Simulation summary

PBE0-D3(BJ)//ωB97X-D3(BJ) gives the vapor-phase conversion of SnH2(CH3)2 and AlH3 into SnH3(CH3) and AlH2(CH3) by exchange of ligands (remark: not checked against measurements) an enthalpy of reaction at 298 K of -22.7 kJ mol⁻¹.

ωB97M-V/C-PCM//B3LYP-D4 gives wet-chemical scission of the yttrium silicate model compound Y(OH)2(H2O)–OSi(OH)3 at its Y–O linkage by HF combined with H3O⁺ in aqueous medium (pathway via initial coordination of the entering group to the metal, an alternative to the lowest one located, 3 additional explicit waters, preassembled etchant at 1 mol/L) (remark: this method missed its lab check; the metal has fewer neighbors than in many solids, so may react far more easily than its film; the metal may hold too few waters; ωB97M-V's barriers on metals are below measured ones; forms with a further bridge, which can be much lower, were left out) an overall free-energy barrier ΔG‡ (25 °C, largest climb from the reactants or any earlier minimum) of 50.9 kJ mol⁻¹.

HISS predicts that H in an interstitial position in ZnTe (zinc telluride) in F-43m (M_tot = 0 μ_B at q = +1, M_tot = 1 μ_B at q = 0) (remark: one charge is never the lowest (negative U); from an extrapolated curve; such barriers missed their lab check, and real ones can be far lower) has a height of the crossing point above the initial-state minimum in the configuration coordinate diagram, electron capture at q = +1 of 0.00 eV.

RPBE//r2SCAN+rVV10 predicts that the ligand transfer F* + TiCl4 → Cl* + TiFCl3, which hands Cl to a top Ga atom (originally bonded to 3 F and 2 O; already with 2 Cl in place of as many F) on β-Ga2O3(010) slab with a fluorinated surface holding 11.6 F per nm² (simulation cell with a 1.37 nm² cross-section parallel to the surface) (remark: not checked against measurements; the ligand ends on another atom; the surface is metastable, as it has a lower form) has a reaction energy from the deepest bound state found to the separated products of -0.25 eV.

r²SCAN predicts that a Cd substitutional in silicon-I (M_tot = 1 μ_B at q = -1, M_tot = 0 μ_B at q = -2) has a total mass-weighted distortion ΔQ (-1/-2) of 1.12 amu^½ Å and a peak atomic displacement for the -1/-2 charge-state pair of 0.06 Å.

PBEsol ΔSCF on r2SCAN+rVV10 geometries gives an N atom (bonded to 2 C and Hf; N-C 1.45 Å, N-Hf 2.07 Å; one of 2 alike) of intact adsorbed Hf(NMe2)4 on hydroxyl-covered m-HfO2(-111) with terminal OH at 2.3/nm², bridging OH at 2.3/nm² and H2O at 2.3/nm² (surface concentration Γ = 0.76 nm⁻²) (remark: not checked against measurements; at best metastable, as a reacted form is lower; a bond of the surface opens) a N 1s XPS peak shift in binding energy, with N bonded to 2 C and one Hf in vapor-phase Hf(NMe2)4 set to zero of -0.78 eV.

r2SCAN on HSE06 geometries gives the complex formed by a N atom occupying an O lattice site and an Al atom occupying a La lattice site in hexagonal lanthanum oxide (charge 0, spin 1/2, on the O site with 6 La at a mean 2.73 Å, about Cs symmetry, nucleus: La with 6 O at 2.38 to 2.75 Å and 1 N at 2.70 Å, 2.7 Å from the atom with the most spin, mean of 2 alike) (remark: this charge is never the stable one) a spin density integrated over the atom's Voronoi cell of -0.003 electrons.

RPBE//rev-vdW-DF2 gives CH3O adsorbed on Rh(211) precovered with 9.4 CO per nm² (1.07 nm² cell) (remark: the same calculation in rev-vdW-DF2 missed its lab check on clean surfaces) an E_f [CH4(g)/H2O(g)/H2(g) reference] of 2.20 eV and a ΔΔE_ads vs. clean surface (positive = weaker binding) of 1.10 eV.

binary-encounter-Bethe (BEB) theory on G0W0 levels//ωB97X-D3(BJ) gives gaseous AlCpCl2 (name: dichloro(cyclopentadienyl)aluminium) (remark: not checked against measurements) an electron collisional ionisation rate coefficient in a Maxwellian plasma with kT_e = 2 eV of 5.3e-16 m³/s, an electron collisional ionisation rate coefficient in a Maxwellian plasma with kT_e = 3 eV of 4.5e-15 m³/s, an electron collisional ionisation rate coefficient in a Maxwellian plasma with kT_e = 5 eV of 2.9e-14 m³/s and an electron collisional ionisation rate coefficient in a Maxwellian plasma with kT_e = 10 eV of 1.5e-13 m³/s.

transition-state theory on rev-vdW-DF2//r2SCAN+rVV10 gives the reaction NH3(g) + CH3* → NH2* + CH4(g) (exchange with a surface group; the molecule's H atom bonds to the surface group's C atom, and the rest of the molecule stays on the surface) at a surface Sc atom next to N on otherwise adsorbate-free GaN(10-10) surface (adjacent N-H group, surface supercell of 1.32 nm²) (remark: not checked against measurements) a log10 of the rate constant in s⁻¹ from the adsorbed state at 700 °C of 11.2, a log10 of the rate constant in s⁻¹ from the adsorbed state at 900 °C of 11.4 and a log10 of the rate constant in s⁻¹ from the adsorbed state at 1100 °C of 11.6.

transition-state theory on HSE06-D3(BJ)//r2SCAN+rVV10 with a ωB97M-V cluster correction gives the etch step (*Si)Si(OH)3 + H2O(g) → *SiH + Si(OH)4(g) (H2O breaking the last Si-Si back bond; once the site has reacted with 2 H2O) on H/Si0.5Ge0.5(100)-(2×1) at a coverage of one H on each dimer atom (at the Si initially coordinated to three O (1.63, 1.64, 1.64 Å) and one Si (2.35 Å), cleavage of its 2.35 Å bond, 1.22 nm² surface cell) (remark: r2SCAN+rVV10 missed its lab check on barriers; one random arrangement of the alloy) a log base 10 of the number of barrier crossings per second per open site from the gas at 25 °C and 1 Torr of -14.4, a log base 10 of the number of barrier crossings per second per open site from the gas at 250 °C and 1 Torr of -7.4, a log base 10 of the number of barrier crossings per second per open site from the gas at 600 °C and 1 Torr of -3.6, a log10 of the rate constant in s⁻¹ for reaction from the adsorbed state at 25 °C of -9.8, a log10 of the rate constant in s⁻¹ for reaction from the adsorbed state at 250 °C of -0.5 and a log10 of the rate constant in s⁻¹ for reaction from the adsorbed state at 600 °C of 4.4.

DD-PBE0 on HSE06 geometries gives Al on Si's site next to B on C's site in 4H-SiC in P63mc (4H polytype, charge -1, spin 1/2, on the hexagonal site of Si and the quasi-cubic site of C, about Cs symmetry, nucleus: Al with 3 C at 1.96 Å and 1 B at 2.12 Å, part of the defect, 2.12 Å from the atom with the most spin) (remark: the isotropic part lacks core polarization) a ²⁷Al isotropic hyperfine coupling constant of 65.4 MHz and a b(²⁷Al) = (A∥ − A_iso)/2 of 27.7 MHz.

HISS predicts that an O vacancy near the interface of nitrided SiO2 on 4H-SiC(11-20) (2.6 Å into the amorphous SiO2 from interface 1, at a site bonded to 2 Si) (remark: one site in one model; shallow levels aren't counted) has a stable charge state across the 4H-SiC band gap of 0.00 e.

rev-vdW-DF2 predicts that the reaction SiH2I2* → SiH2I* + I* on Si-terminated PtSi(011) (axes b < a < c) precovered with 6.3 I per nm² (1.58 nm² cell) (remark: this method missed its lab check on clean surfaces' barriers; the surface itself rearranges; the barrier may be too high, as the path starts above the reactants' lowest state; the layer rearranges into a higher form than its reference, and a lower one may exist) has a forward activation barrier from the adsorbed reactant of 1.59 eV and a reverse Ea relative to isolated adsorbed products of 0.68 eV.

r²SCAN predicts that an O atom (bonded to 3 Ga; 3.92 Å from the defect) at interstitial H (charge -1; as a hydroxyl; nearest metals Ga at 2.4 Å, Zn at 2.7 Å, Ga at 2.7 Å, Ga at 3.0 Å and Zn at 3.1 Å) in amorphous Ga-Zn oxide (Ga:Zn = 2:1) (remark: such values missed their lab check; a learned potential made the glass; metals trap two of the electrons) has a C_Q (e²qQ/h) of ¹⁷O of 5.85 MHz and a quadrupole asymmetry parameter η of 0.32.

HSE06 predicts that a near-interfacial O vacancy in the Al2O3/GaAs(001) heterostructure (Ga-terminated substrate) (0.1 Å into the amorphous Al2O3 from interface 1, the upper cation-terminated (001) face of GaAs against Al2O3) (remark: one site in one model; shallow levels aren't counted; includes a wider rearrangement of the stack; a lower structure may be missing) has a charge state with the lowest formation energy at every Fermi level in the GaAs gap of 2 e.

HSE06 on r2SCAN geometries gives Ga-site Li at an a-type TED in GaN (gallium nitride) in P63mc (Burgers vector 1/3⟨11-20⟩, line along [0001], glide plane (1-100), core structure: 8 ring, one defect per 10.4 Å of line) (remark: the same calculation in r2SCAN missed its lab check in Si; the clean core has a lower form, which was corrected for) a binding energy to the dislocation (positive = attractive) at a Fermi level 0.65 eV above the VBM of 2.42 eV and a binding energy to the dislocation (positive = attractive) at a Fermi level 2.84 eV above the VBM of 1.54 eV.

RPBE//rev-vdW-DF2 predicts that the elementary step ZrCl4(ads) + AlI3(ads) → AlClI3(ads) + ZrCl3(ads) on Al-terminated D0_23 ZrAl3(110) (remark: this method puts whole depositions too far uphill) has an energy of reaction with all species adsorbed separately of 1.28 eV.

rev-vdW-DF2 gives Cu(P(CH3)3)Cp adsorbed on Al-terminated θ-CuAl2(001) precovered with 6.6 CH3 per nm² (1.83 nm² cell) a d_Cu–P of the adsorbed species of 2.11 Å, a d_max(C-P) within the adsorbate of 1.84 Å, a d_max(Cu-C) within the adsorbate of 2.23 Å and a longest C–C bond in the adsorbed species of 1.43 Å.

B3LYP-D4/C-PCM gives the first transition state in the aqueous cleavage of the Ge-Ge bond of Ge(OGeH3)(GeH3)2-GeH3 (a cluster model of germanium under its native oxide) by water (3 further explicit waters, in pure water, associative path; at this point: Ge-O forms and H transfer) a Ge–Ge(leaving group) distance of 2.592 Å, an imaginary frequency magnitude of 447 1/cm, a d(Ge–O) of the forming bond of 1.973 Å and an entering group–reaction centre–leaving group angle of 87 °.

HSE06 predicts that the complex formed by an Al atom occupying a Si lattice site and an Al atom occupying a Si lattice site in zircon-type hafnium silicate (charge -1, spin 1/2, about Cs symmetry, nucleus: Al with 4 O at 1.72 to 1.73 Å, part of the defect, 3.29 Å from the atom with the most spin) (remark: this charge is never the stable one; the isotropic part lacks core polarization) has a ²⁷Al isotropic hyperfine coupling constant of -3.17 MHz and a b(²⁷Al) = (A∥ − A_iso)/2 of 0.41 MHz.

r2SCAN+rVV10 with HSE06 band edges predicts that a Co atom occupying a Cd lattice site in CdMg3Te4 in P-43m (alloy with ordered site occupancies) (remark: such peaks were too low in GaN; this method missed its lab check on levels) has a luminescence band maximum for radiative capture of a hole by the defect with charge -1 of 2.00 eV.

r²SCAN predicts that an O atom (neighbours Ga at 1.93 Å (which has 5 O), Ga at 1.95 Å (5 O), In at 2.27 Å (6 O), In at 2.47 Å (6 O)) in amorphous 3:2:1 indium-gallium-zinc oxide (defect-free, melt-quenched sample 7) (remark: not checked against measurements; a learned potential made the glass) has a ΔEB(O 1s, initial state) with respect to the pristine-film O average of 0.15 eV.

r²SCAN predicts that a Zn atom (bonded to 4 O; 3.08 Å from the defect) at interstitial H (charge -1; as H on metal; nearest metals Zn at 1.7 Å, Ga at 1.7 Å, Zn at 2.5 Å, Zn at 2.9 Å and Zn at 3.1 Å) in amorphous 1:3:6 indium-gallium-zinc oxide (remark: not checked against measurements; a learned potential made the glass; usually not the lowest form at this charge; without the cell's charged background, about 0.2 eV higher per unit of positive charge; with the core hole its sign may differ) has a ΔEB(Zn 1s, initial state) with respect to the pristine-film Zn average of -0.40 eV and an initial-state Zn 1s core-level shift (CLS) from the same atom's binding energy in the pristine structure of -0.07 eV.

LAK on r2SCAN geometries gives an O atom (bonded to 1 In and 3 Zn; 3.65 Å from the defect) at an O vacancy (charge +2; the missing O was bonded to 1 In and 3 Zn; nearest metals Zn at 2.1 Å, Zn at 2.1 Å, In at 2.5 Å, Zn at 2.8 Å and In at 3.3 Å) in amorphous In-Zn oxide (In:Zn = 1:3) (remark: such values missed their lab check; a learned potential made the glass) a C_Q (e²qQ/h) of ¹⁷O of -2.41 MHz.

r2SCAN+rVV10 gives the band of the O-H stretch of weakly hydrogen-bonded OH bonded to Ti (2 modes per cell) on hydroxylated anatase TiO2(001), with 4.7 terminal OH per nm² (1.3 nm² cell) (remark: the real surface's full reconstruction is left out) an average length of the stretching bonds of 0.976 Å, a Cartesian force constant of the bonded pair projected onto the bond axis of 44.2 eV/Å² and a H···O H-bond distance of 2.23 Å.

r2SCAN ΔSCF on HSE06 geometries predicts that a Hf atom (bonded to 6 O at 2.01 to 2.31 Å and 2 F at 2.24 to 2.52 Å; bonded to the added F; 0.2 Å into the amorphous HfO2 from the interface) at an O vacancy with added 2 F (charge 0; 1.4 Å into the amorphous HfO2 from the interface) in a stack of amorphous HfO2 on amorphous InGa3Zn2O8 (remark: atoms' shifts narrowly missed their lab check; one small model of the interface; includes a wider rearrangement of the stack; the frozen core made Hf's shifts 21% too large in test molecules) has a change in the same atom's Hf 4f binding energy on introducing the defect of 0.30 eV.

rev-vdW-DF2 predicts that the reaction CH2CCH* → CHCCH* + H* on Al/Ru-terminated RuAl(110) (remark: this method missed its lab check) has a forward activation barrier from the adsorbed reactant of 0.71 eV.

TASK gives B_Si near the HfO2/Si(001) interface (0.0 Å inside the amorphous HfO2 layer from interface 1, the top (001) Si face) (remark: one site in one model; includes a wider rearrangement of the stack; the same calculation in HSE06 missed its lab check) an ε(+1/-1) − E_VBM, Si of 0.35 eV.

PBE0-D3(BJ)//ωB97X-D3(BJ) gives the reactant complex of the gas-phase oxidative addition Pt(CH3)2(cod) + HBr → PtH(CH3)2(cod)Br (singlet; cod: 1,5-cyclooctadiene) (remark: not checked against measurements) an enthalpy at 298 K with respect to the infinitely separated reactants of -36.4 kJ mol⁻¹.

rev-vdW-DF2 gives the reaction CH3O* → HCHO* + H* on Si/Ti-terminated Ti5Si3(0001) (remark: not checked against measurements; the program warned about an electronic state) an energy of reaction with all species adsorbed separately of -0.69 eV.

r2SCAN+rVV10 gives the reaction La-O + HCl → La-Cl + H-O of one molecule with one La-O bond in vitreous LaAlO3 (at a typical 2.43 Å La–O bond (attacked La with CN = 8 to O, leaving O bound to 4 La, angles 103°, 105° and 110° to the bond), bare site without the molecule) (remark: a learned potential made the glass) an attacked-La Bader charge of 2.14 e and a net atomic charge of the leaving O from Bader analysis of -1.35 e.